At the PET-MAD-S 1.6 (machine-learned potential) level, Ga<sub>3</sub>AgIr<sub>4</sub> (P4/mmm) shows a formation energy of -0.19 eV/atom.
At the MACE-MPA-0 (machine-learned potential) level, In<sub>2</sub>PbO<sub>4</sub> (Fd-3m) shows a formation energy of -1.57 eV/atom.